Q: What does MACE-MPA-0 (machine-learned potential) give for PbPt6Sb (space group P4/mmm)?
A: The enthalpy of formation is -0.13 eV/atom.

Q: What does DFT (PBEsol) give for lanthanum aluminate (LaAlO3) (space group R-3)?
A: The ρ_calc is 5.785 g cm⁻³, the mean nearest-neighbour (NN) spacing is 1.996 Å, the lattice constant a is 5.291 Å, the unit cell dimension c is 15.19 Å and the mean bond length between the La site and its 6 nearest neighbours is 2.443 Å.
In the lab, LaAlO3 (perovskite, R-3c) shows a density of 6.532 g/cm³ (from unit-cell volume).

Q: What does DFT (PBEsol) give for potassium niobate (KNbO3) (space group P4mm) (-2.25% uniaxial strain along [110], other dimensions held) (remark: doubtful)?
A: The direction-averaged hole mass mh (harmonic mean) is 1.478 m₀.

Q: What does rigid-ion Morse (force field) give for Ge3O8Sn (space group Immm) (-0.8% uniaxial strain along [010])?
A: The average volume per atom is 10.0 Å³ per atom.

Q: What does DFT (PBEsol) give for K2Al3Ga3 (space group R3m) (on the lattice of K2In3Ga3)?
A: The electronic DOS in a window of about ±0.2 eV centered on the Fermi energy is 0.274 states/eV per atom.

Task: estimate the SCAN result for Ni2GeSi (space group Pmn21) (on the lattice of Pd2GeSi).
Answer: electronic DOS in a window of about ±0.2 eV centered on the Fermi energy 0.390 states/eV per atom

Task: estimate the PET-OMat-S (machine-learned potential) result for AlN2W (space group Imm2) (remark: without LO-TO splitting).
Answer: maximum zone-center phonon frequency (no LO-TO splitting) 671 cm-1

Q: What does DFT (LDA) give for alpha-cristobalite-like carbon dioxide (space group P41212) (-2.4% biaxial strain in the (001) plane)?
A: The direction-averaged hole mass mh (harmonic mean) is 1.398 m₀.

Q: What does hybrid DFT (HSE06) give for LaYSc2O6 (space group P4/mmm)?
A: The theoretical bandgap energy is 3.99 eV.

Q: What does DFT (PBEsol) give for Pb2SSe (space group P4/nmm)?
A: The enthalpy of formation is -0.54 eV/atom.

Q: What does DFT (PBE) give for In2Ga4PAs5 (space group Pm) (+2.4% biaxial strain in the (001) plane)?
A: The longest As bond length in the first coordination shell is 2.714 Å and the lattice strain Δd/d0 of the (001) planes is -1.167 %.

Task: estimate the PET-OMat-S (machine-learned potential) result for Al3Cu3Ni2 (space group P4mm) (remark: without LO-TO splitting).
Answer: maximum zone-center phonon frequency (no LO-TO splitting) 355 cm-1

Task: estimate the DFT (PBEsol) result for Mg2C (space group Fm-3m) (-2.4% uniaxial strain along [001]).
Answer: ρ_calc 2.584 g cm⁻³, mean nearest-neighbour (NN) spacing 2.330 Å, shortest C–X distance (X in the first shell) 2.330 Å, longest C bond length in the first coordination shell 2.330 Å and mean transverse strain ε_trans 0.027 %
In the lab, unstrained Mg2C (cubic, Fm-3m) shows a density of 2.503 g/cm³.

Task: estimate the optB88-vdW result for Ag2PdSn (space group P3m1) (at 8 GPa).
Answer: average volume per atom 17.9 Å³ per atom

Task: estimate the DFT (PBEsol) result for BFe3Ga (space group Pm-3m).
Answer: enthalpy of formation -0.08 eV/atom

Task: estimate the DFT (PBEsol) result for YInAl2N4 (space group C2/m) (remark: doubtful).
Answer: direction-averaged hole mass mh (harmonic mean) 1.004 m₀